Calculations on gold replacing silicon (Au$_\text{Si}$) in β-Si$_{3}$N$_{4}$ (charge +1, spin 1, about C1 symmetry, nucleus: N with 3 Si at 1.76 to 1.77 Å, 2.5 Å from the atom with the most spin) with r²SCAN on HSE06 geometries (remark: in a test radical the isotropic part was over 25% off the all-electron value) yield a ¹⁴N Fermi contact hyperfine constant of 8.51 MHz and a dipolar hyperfine coupling T of ¹⁴N (A∥ = A$_{iso}$ + 2T) of 5.58 MHz.

With PBEsol on HSE06 geometries, we obtain for germanium replacing nitrogen (Ge$_\text{N}$) in w-AlN (charge +1, spin 1, about Cs symmetry, nucleus: N with 4 Al at 1.87 to 1.91 Å, 3.14 Å from the atom with the most spin, mean of 2 alike) a ¹⁴N Fermi contact hyperfine constant of 5.37 MHz, a dipolar hyperfine coupling T of ¹⁴N (A∥ = A$_{iso}$ + 2T) of 2.12 MHz, an e²Qq/h (¹⁴N) of 0.26 MHz and an integrated spin magnetization in the atom's Voronoi volume of 0.082 electrons.

Calculations on the vacancy-boron pair (Vac$_\text{O}$–B$_\text{Si}$) in Si$_{2}$N$_{2}$O (#36) (charge 0, spin 1/2, about C1 symmetry, nucleus: N with 3 Si at 1.72 to 1.74 Å, 1.74 Å from the atom with the most spin) with HSE06 yield a ¹⁴N Fermi contact hyperfine constant of 27.1 MHz, a dipolar hyperfine coupling T of ¹⁴N (A∥ = A$_{iso}$ + 2T) of 4.40 MHz, an e²Qq/h (¹⁴N) of -2.04 MHz, an asymmetry parameter η of 0.14, an integrated spin magnetization in the atom's Voronoi volume of 0.086 electrons and a s contribution to the site's PAW-sphere spin magnetisation of 0.010 electrons.

Calculations on a gallium-on-nitrogen antisite (Ga$_\text{N}$) in hexagonal GaN (charge +1, spin 3/2, about C3v symmetry, nucleus: N with 4 Ga at 1.92 to 1.95 Å, 3.23 Å from the atom with the most spin, mean of 3 alike) with r²SCAN on HSE06 geometries (remark: in a test radical the isotropic part was over 25% off the all-electron value) yield a ¹⁴N Fermi contact hyperfine constant of 6.31 MHz and a dipolar hyperfine coupling T of ¹⁴N (A∥ = A$_{iso}$ + 2T) of 1.48 MHz.